DFT results

Within r2SCAN, V3Ni5Sb5 (space group C2) is found to have an electron mass (along b) of 1.4 m_e, an electron mass (at 11° from c) of 2.0 m_e and an electron mass (at 11° from the normal to the bc plane) of 14 m_e.

K2Hf(AsO4)2 (space group P-3) was studied in r2SCAN, where its electron mass (in the ab plane) equals 0.51 m_e and its electron mass (along c) equals 0.58 m_e.

Within r2SCAN, α-Mg2GeO4 is found to have an electron mass (along c) of 0.37 m_e, an electron mass (along b) of 0.41 m_e and an electron mass (along a) of 0.44 m_e.

SrNpO3 (space group Imma) was studied in r2SCAN, where its electron mass (along c) equals 2.8 m_e, its electron mass (along a) equals 3.8 m_e and its electron mass (along b) equals 5.0 m_e.

SrDyAl3O7 (space group Cmm2) was studied in r2SCAN, where its electron mass (along b) equals 0.45 m_e, its electron mass (along a) equals 0.45 m_e and its electron mass (along c) equals 0.50 m_e.

CaTi2O5 (space group Pmmn) was studied in r2SCAN, where its electron mass (along a) equals 0.81 m_e, its electron mass (along b) equals 1.1 m_e and its electron mass (along c) equals 17 m_e.

Within r²SCAN+rVV10, CsAgCu2S2 (space group C2/m) is found to have an electron mass (at 14° from a) of 0.36 m_e, an electron mass (along b) of 0.53 m_e and an electron mass (at 14° from the normal to the ab plane) of 0.74 m_e.

weissbergite (TlSbS2) (space group P-1) was studied in r²SCAN+rVV10, where its electron mass (at 12° from a) equals 0.35 m_e, its electron mass (at 16° from the normal to the ac plane) equals 1.3 m_e and its electron mass (at 3° from the normal to the ab plane) equals 1.7 m_e.

FeAlH3 (space group Cmcm) was studied in r²SCAN+rVV10, where its electron mass (along c) equals 0.50 m_e, its electron mass (along a) equals 0.61 m_e and its electron mass (along b) equals 18 m_e.

Within r2SCAN, TlZnScF6 (space group Imma) is found to have an electron mass (along b) of 0.80 m_e, an electron mass (along a) of 2.7 m_e and an electron mass (along c) of 6.9 m_e.

Within r²SCAN+rVV10, CrPSe3 (space group P2_1/m) is found to have an electron mass (at 6° from a) of 0.63 m_e, an electron mass (at 6° from the normal to the ab plane) of 1.6 m_e and an electron mass (along b) of 2.2 m_e.

Na3MgIn3Br8 (space group R-3m) was studied in r²SCAN+rVV10, where its electron mass (in the ab plane) equals 0.66 m_e and its electron mass (along c) equals 0.54 m_e.